Computed values

When a (101)-oriented defect chalcopyrite MnGa2S4 surface is calculated with r²SCAN (remark: may be polar), the γ_surf is 0.62 J/m2.

When a (10-11)-oriented gamma-Ba4Ta2O9 surface in P6_3/m is calculated with r²SCAN (remark: perhaps lowered by a distortion), the γ_surf is 0.88 J/m2.

When the (1-11) surface of TiV5 in P-1 is calculated with r²SCAN, the γ_surf is 2.46 J/m2.

When a (11-23)-oriented ZrNb7 surface in R-3m is calculated with r²SCAN, the γ_surf is 2.15 J/m2.

When a (110)-oriented Rb2LiAlF6 surface in Fm-3m is calculated with r²SCAN, the γ_surf is 0.46 J/m2.

We ran r²SCAN on a (22-43)-oriented NbGe2 surface in P6_222 and found that its γ_surf is 1.59 J/m2.

We ran r²SCAN on a (311)-oriented CaPb7 surface in Fm-3m and found that its γ_surf is 0.41 J/m2.

We ran r²SCAN on a (011)-oriented anticotunnite Rb2S surface and found that its γ_surf is 0.24 J/m2.

When the (01-11) surface of CdZn4S5 in P3m1 is calculated with r²SCAN (remark: may be polar), the γ_surf is 0.56 J/m2.

We ran r²SCAN on a (21-32)-oriented ThMnCo4 surface in P-6m2 and found that its γ_surf is 1.97 J/m2.

We ran r²SCAN on a (101)-oriented ThNi5P2 surface in Immm (nonmagnetic calculation) and found that its γ_surf is 1.68 J/m2.

When the (041) surface of Sc5Co in Cmcm is calculated with r²SCAN, the γ_surf is 1.21 J/m2.

When a (210)-oriented Cu2ZrSn surface in Fm-3m is calculated with r²SCAN, the γ_surf is 1.10 J/m2.

When a (100)-oriented YF3 surface in Pm-3m is calculated with r2SCAN+rVV10, the γ_surf is 0.70 J/m2.

When the (33-1) surface of Mg3TeSe2 in Cc is calculated with r2SCAN+rVV10, the γ_surf is 0.57 J/m2.

When a (114)-oriented CaWO4 surface in I4_1/a is calculated with r²SCAN, the γ_surf is 0.68 J/m2.

When a (2-1-16)-oriented Li2HfTeO6 surface in R3 is calculated with r²SCAN, the γ_surf is 1.53 J/m2.

We ran r²SCAN on a (10-1)-oriented surface of larnite (Ca2SiO4) and found that its γ_surf is 0.89 J/m2.

When the (110) surface of Ca3PCl3 in Pm-3m is calculated with r2SCAN+rVV10, the γ_surf is 0.71 J/m2.

When a (103)-oriented ordered CuTe0.5S0.5 surface in P-4m2 is calculated with r²SCAN, the γ_surf is 0.40 J/m2.

When a (107)-oriented Sr2Cu6P5 surface in I4/mmm is calculated with GGA-PBEsol, the γ_surf is 0.67 J/m2.

When the (01-12) surface of NaSr3SbO6 in R-3c is calculated with r²SCAN, the γ_surf is 1.15 J/m2.

We ran r²SCAN on a (211)-oriented Er4AgAl12 surface in Im-3m and found that its γ_surf is 1.35 J/m2.

When the (10-11) surface of Ca3Mg2Ni13 in R-3m is calculated with r²SCAN, the γ_surf is 1.57 J/m2.